ordered Ga$_{0.5}$Al$_{0.5}$Sb (No. 115) was studied in r2SCAN+rVV10, where its shear modulus equals 33.4 GPa, its Young's modulus equals 83.6 GPa, its Poisson ratio equals 0.25, its density equals 4.90 g/cm³, its hydrostatic bulk modulus equals 56.6 GPa and its universal anisotropy index equals 0.44.

RhTi$_6$C$_4$ (No. 63) was studied in DFT (r2SCAN), where its absorption of a small sphere in water (400 to 700 nm) equals 13 μm²/μm³ and its absorption of a small sphere in water (700 to 1350 nm) equals 5.3 μm²/μm³.

Zn$_2$CuIr (No. 65) was studied in DFT (r2SCAN), where its unscreened plasma energy of free electrons equals 6.53 eV, its least unscreened plasma energy over polarisations equals 4.87 eV, its lowest plasmon equals 12.77 eV, its plasmonic quality −ε1/ε2 at 633 nm equals 0.23, its sunlight absorbed by an opaque piece equals 38 % and its daylight through a 10 nm film equals 34 %.

La$_4$As$_2$PSe (No. 10) was studied in r2SCAN+rVV10, where its states at the Fermi level equals 0.26 per eV per atom.

Within DFT (r2SCAN), In$_2$Pd$_8$Te (No. 123) is found to have a mean Bader basin volume (Pd) of 17.0 Å³, a mean Bader basin volume (In) of 14.7 Å³ and a mean Bader basin volume (Te) of 20.4 Å³.

ordered Rb$_{0.5}$Na$_{0.5}$O$_2$ (No. 2) was studied in DFT (r2SCAN), where its volume equals 16.9 Å³ per atom.

Within DFT (r2SCAN), Na$_2$CuN$_4$O$_{12}$ (No. 14) is found to have a bulk modulus of 24 GPa.

Mg2Ir2Al (P4/mbm) was studied in DFT (r2SCAN), where its volume equals 16.7 Å³ per atom.

Within hybrid DFT (HSE06), Rb$_3$BrClF (No. 11) is found to have a theoretical band gap of 5.90 eV.

Within r2SCAN+rVV10, KPaBr5 (C2/c) is found to have an electrons per atom (filled shells, K 3p) of 6.0, a band centre from the valence band top (filled shells, K 3p) of -14.15 eV, an electrons per atom (filled shells, Pa 6d) of 2.2, an electrons per atom (filled shells, Pa 5f) of 1.9, a band centre from the valence band top (filled shells, Pa 5f) of -1.24 eV and an electrons per atom (filled shells, Br 4p) of 5.3.

Within DFT (r2SCAN), Ni$_3$TaS$_4$ (No. 215) is found to have a unscreened plasma energy of free electrons of 1.30 eV, a lowest plasmon of 19.82 eV, a sunlight absorbed by an opaque piece of 70 %, a daylight through a 10 nm film of 82 % and a mean interband ε2 from 800 to 2500 nm of 12.

Within r2SCAN+U, Mg7FeSi4O16 (P-1) is found to have an electron density of states mass of 5.9 m_e, an effective density of conduction states at 300 K of 3.6e+20 per cm³, a distance to the next conduction band of its spin of 0.25 eV, a distance to the conduction bottom of the other spin of 0.25 eV, a hole density of states mass of 13 m_e and an effective density of valence states at 300 K of 1.1e+21 per cm³.

Hf$_3$Ca$_2$O$_8$ (No. 12) was studied in GW (G0W0@r2SCAN), where its theoretical band gap equals 6.64 eV.

Within DFT (r2SCAN), ReLi$_3$H$_6$ (No. 36) is found to have a r2SCAN gap without the coupling of 1.82 eV.

Within DFT (r2SCAN), Sn$_2$Pt$_2$Pd$_3$ (No. 12) is found to have an electrons per atom (filled shells, Sn 5p) of 2.6 and a band centre from the Fermi level (filled shells, Sn 5p) of -4.43 eV.

Within r2SCAN+rVV10, NHS$_2$O$_4$F$_2$ (No. 4) is found to have a shear modulus of 7.9 GPa, a Young's modulus of 20.2 GPa, a Poisson ratio of 0.27, a density of 2.39 g/cm³, a hydrostatic bulk modulus of 14.0 GPa and a universal anisotropy index of 1.4.